DFT results

We ran optB88-vdW//r2SCAN+rVV10 on the reaction Mo(MeCp)(CO)2(NO) → O* + C8H7MoNO2* (Mo(MeCp)(CO)2(NO) = dicarbonyl(methylcyclopentadienyl)(nitrosyl)molybdenum) at a full inhibitor layer of aniline (bound by aniline → C6H6N* + ½ H2; 2.6 per nm²) on clean Mo(110) surface (1.54 nm² supercell) (remark: not checked against measurements; other bonds change too; the inhibitors move aside, over an unknown barrier) and found that its ETS relative to the separated reactants is -0.17 eV, its barrier height measured from the adsorbed state is 0.67 eV and its TS energy on the inhibited surface relative to that on the uninhibited surface, each at its best site is 5.81 eV.
We ran optB88-vdW//r2SCAN+rVV10 on the reaction HfCp(OMe)3 → C8H13HfO3* + H* (by C-H scission; HfCp(OMe)3 = (cyclopentadienyl)trimethoxohafnium) at a full inhibitor layer of aniline (bound by aniline → C6H6N* + ½ H2; 2.7 per nm²) on clean W(110) surface (1.48 nm² supercell) (remark: not checked against measurements) and found that its ETS relative to the separated reactants is 0.35 eV, its barrier height measured from the adsorbed state is 1.38 eV, its TS energy on the inhibited surface relative to that on the uninhibited surface, each at its best site is 2.78 eV and its adsorbed-product state energy with respect to the isolated reactants is -0.96 eV.
We ran RPBE//r2SCAN+rVV10 on the reaction C7H18NSi* + H2 → SiMe3(NEt2) + H* at a full inhibitor layer of (diethylamino)trimethylsilane (bound by SiMe3(NEt2) → SiC7H18N* + ½ H2; 1.9 per nm²) on clean Ru(0001) surface (1.57 nm² supercell) (remark: r2SCAN+rVV10 missed its lab check on layers' densities and losses; the saddle covers only part of the step) and found that its ETS relative to the separated reactants is 0.12 eV and its largest on-path barrier, referenced to a local minimum along the path is 0.85 eV.
When the reaction Hf(NMe2)4 → C8H23HfN4* + H* (by C-H scission; Hf(NMe2)4 = tetrakis(dimethylamido)hafnium) at a full inhibitor layer of pyridine (bound by pyridine → C5H4N* + ½ H2; 4.2 per nm²), less one molecule per cell, on bare Pt(111) (1.67 nm² cell) is calculated with r2SCAN+rVV10 (remark: not checked against measurements), the ETS relative to the separated reactants is -0.03 eV, the barrier height measured from the adsorbed state is 0.95 eV, the TS energy on the inhibited surface relative to that on the uninhibited surface, each at its best site is 3.49 eV and the adsorbed-product state energy with respect to the isolated reactants is -0.84 eV.
When the reaction O-H* + Hf(NMe2)4 → O-Hf(NMe2)3* + HNMe2 (Hf(NMe2)4 = tetrakis(dimethylamido)hafnium) at a full inhibitor layer of butyltrihydroxysilane (bound by Si(nBu)(OH)3 + OH* → SiC4H11O3* + H2O; 4.2 per nm²), less one molecule per cell, on amorphous HfO2 with 6.7 OH/nm² (1.19 nm² supercell) is calculated with rev-vdW-DF2//r2SCAN+rVV10 (remark: not checked against measurements; one patch of a glass that a learned potential made; the inhibitors move aside, over an unknown barrier; the reference layer relaxed to a lower form), the ETS relative to the separated reactants is 2.37 eV, the barrier height measured from the adsorbed state is 3.25 eV, the TS energy on the inhibited surface relative to that on the uninhibited surface, each at its best site is 4.04 eV, the adsorbed-product state energy with respect to the isolated reactants is 1.63 eV and the reaction energy from the separated reactants to the separated products is 0.84 eV.
When the reaction [C4H9S]* + MoO2Cl2 → Cl* + [C4H9S]MoO2Cl at a full inhibitor layer of butanethiol (bound by BuSH → C4H9S* + ½ H2; 5.6 per nm²) on clean Cu(110) surface (1.08 nm² supercell) is calculated with r2SCAN+rVV10 (remark: not checked against measurements; a lower path may exist; the top may be a constrained point on the way into the layer), the ETS relative to the separated reactants is 1.56 eV.
When the reaction O-[C6H11]* + Hf(NMe2)4 → O-Hf(NMe2)3* + [C6H11]NMe2* (Hf(NMe2)4 = tetrakis(dimethylamido)hafnium) at a full inhibitor layer of 3-hexyne (bound by hexyne + H* → C6H11*; 2.8 per nm²) on w-CoO(0001) with a bridging OH density of 5.7 × 10¹⁴ cm⁻² (Co native oxide model) (1.40 nm² supercell) is calculated with optB88-vdW//r2SCAN+rVV10 (remark: not checked against measurements; from a constrained structure, not a true saddle; other bonds change too; this method nearly closes the oxide's gap), the ETS relative to the separated reactants is 3.02 eV and the barrier height measured from the adsorbed state is 3.82 eV.
When the reaction O-[C10H23Si]* + Ru(EtCp)2 → O-Ru(EtCp)* + [C10H23Si]EtCp (Ru(EtCp)2 = bis(ethylcyclopentadienyl)ruthenium) at a full inhibitor layer of (dimethylamino)dimethyl(octyl)silane (bound by SiMe2(nOct)(NMe2) + H* → SiC10H23* + C2H7N; 2.8 per nm²) on amorphous SiO2 with 4.1 OH/nm² (1.45 nm² supercell) is calculated with HSE06-D3(BJ)//r2SCAN+rVV10 (remark: not checked against measurements; a structure isn't fully relaxed; from a constrained structure, not a true saddle; one patch of a glass that a learned potential made; the slab has a lower form), the ETS relative to the separated reactants is 4.77 eV and the barrier height measured from the adsorbed state is 5.85 eV.
We ran optB88-vdW//r2SCAN+rVV10 on the reaction O-[C4H12NSi]* + Hf(NMe2)4 → O-Hf(NMe2)3* + [C4H12NSi]NMe2 (Hf(NMe2)4 = tetrakis(dimethylamido)hafnium) at a full inhibitor layer of bis(dimethylamino)dimethylsilane (bound by SiMe2(NMe2)2 + H* → SiC4H12N* + C2H7N; 1.9 per nm²) on disordered RuO2 layer on Ru(0001), with 3.8 OH per nm² (a model of ruthenium's native oxide) (1.57 nm² cell) (remark: not checked against measurements; from a constrained structure, not a true saddle; its electronic state is in doubt; one patch of a glass that a learned potential made) and found that its ETS relative to the separated reactants is 0.16 eV and its barrier height measured from the adsorbed state is 1.29 eV.
When the reaction [C4H9S]* + HfCl4 → Cl* + [C4H9S]HfCl3 at a full inhibitor layer of butanethiol (bound by BuSH + OH* → C4H9S* + H2O; 5.8 per nm²), less one molecule per cell, on (0001) facet of hexagonal La2O3 bearing 10.0 hydroxyl (OH) groups per square nanometer (1.20 nm² supercell) is calculated with ωB97M-V//r2SCAN+rVV10 (remark: not checked against measurements; from a constrained structure, not a true saddle; other bonds change too; the slab has a lower form; the surface has many forms, and lower ones may exist; the true top may be higher), the ETS relative to the separated reactants is 0.14 eV and the barrier height measured from the adsorbed state is 0.80 eV.
We ran r2SCAN+rVV10 on the reaction Hf(NMe2)4 → Hf(NMe2)3* + NMe2* (Hf(NMe2)4 = tetrakis(dimethylamido)hafnium) at a full inhibitor layer of butanal (bound by butanal → C4H7O* + ½ H2; 6.1 per nm²) on bare Co(0001) (1.47 nm² cell) (remark: not checked against measurements; a structure isn't fully relaxed; from a constrained structure, not a true saddle) and found that its ETS relative to the separated reactants is 5.21 eV and its barrier height measured from the adsorbed state is 5.78 eV.
We ran HSE06-D3(BJ)//r2SCAN+rVV10 on the reaction Mo(CO)6 → Mo(CO)5* + CO at a full inhibitor layer of octylphosphonic acid (bound by OctPO3H2 → OctPO3H2*; 4.5 per nm²) on amorphous Al2O3 with 7.2 OH per nm² (1.11 nm² cell) (remark: not checked against measurements; a structure isn't fully relaxed; from a constrained structure, not a true saddle; one patch of a glass that a learned potential made; the reference layer relaxed to a lower form; the slab has a lower form) and found that its ETS relative to the separated reactants is 6.58 eV and its barrier height measured from the adsorbed state is 7.12 eV.
When the reaction CCTBA → Co2(CO)5(C6H10)* + CO* (CCTBA = dicobalt hexacarbonyl tert-butylacetylene) at a full inhibitor layer of aniline (bound by aniline → C6H6N* + ½ H2; 4.5 per nm²), less one molecule per cell, on bare TiN(100) (1.78 nm² cell) is calculated with optB88-vdW//r2SCAN+rVV10 (remark: not checked against measurements), the ETS relative to the separated reactants is 0.36 eV, the barrier height measured from the adsorbed state is 1.44 eV, the TS energy on the inhibited surface relative to that on the uninhibited surface, each at its best site is 2.11 eV and the adsorbed-product state energy with respect to the isolated reactants is 0.34 eV.
When the reaction O-H* + HfCl4 → O-HfCl3* + HCl at a full inhibitor layer of (dimethylamino)trimethylsilane (bound by SiMe3(NMe2) + H* → SiC3H9* + C2H7N; 2.8 per nm²), less one molecule per cell, on hydroxylated wz-ZnO(0001) slab with a bridging OH surface density of 5.6 nm⁻² (1.44 nm² supercell) is calculated with optB88-vdW//r2SCAN+rVV10 (remark: not checked against measurements; from a constrained structure, not a true saddle; the polar slab has an unscreened field; the products lie above the transition state), the ETS relative to the separated reactants is -2.65 eV and the TS energy on the inhibited surface relative to that on the uninhibited surface, each at its best site is -0.04 eV.
We ran r2SCAN+rVV10 on the reaction [C8H17O3P]H* + Hf(NMe2)4 → [C8H17O3P]Hf(NMe2)3* + HNMe2 (Hf(NMe2)4 = tetrakis(dimethylamido)hafnium) at a full inhibitor layer of octylphosphonic acid (bound by OctPO3H2 + NH2* → PC8H18O3* + NH3; 4.3 per nm²), less one molecule per cell, on a-Si3N4 surface bearing 4.3 NH2 groups and 4.3 NH groups per nm² (1.16 nm² supercell) (remark: not checked against measurements; from a constrained structure, not a true saddle; its edge-sharing tetrahedra may be unusually reactive; one patch of a glass that a learned potential made; the reference layer relaxed to a lower form; the slab has a lower form) and found that its ETS relative to the separated reactants is 0.47 eV and its barrier height measured from the adsorbed state is 1.14 eV.
We ran optB88-vdW//r2SCAN+rVV10 on the reaction [C4H9O3P]H* + HfCl4 → [C4H9O3P]HfCl3* + HCl at a full inhibitor layer of butylphosphonic acid (bound by BuPO3H2 + OH* → PC4H10O3* + H2O; 1.4 per nm²), less one molecule per cell, on amorphous WO3, OH coverage 4.1 nm⁻² (native WOx model) (1.46 nm² supercell) (remark: not checked against measurements; one patch of a glass that a learned potential made) and found that its ETS relative to the separated reactants is -0.83 eV, its barrier height measured from the adsorbed state is 0.31 eV, its adsorbed-product state energy with respect to the isolated reactants is -1.03 eV and its reaction energy from the separated reactants to the separated products is -0.63 eV.
We ran optB88-vdW//r2SCAN+rVV10 on the reaction MoO2Cl2 → MoO2Cl* + Cl* at a full inhibitor layer of bis(dimethylamino)dimethylsilane (bound by SiMe2(NMe2)2 → SiC4H12N* + C2H6N*; 1.3 per nm²), less one molecule per cell, on uncovered cubic TaN(100) in a distorted form (1.54 nm² supercell) (remark: not checked against measurements; its electronic state is in doubt; the ideal slab's distortion is peculiar to this cell) and found that its ETS relative to the separated reactants is -5.51 eV, its barrier height measured from the adsorbed state is 0.67 eV and its TS energy on the inhibited surface relative to that on the uninhibited surface, each at its best site is -0.44 eV.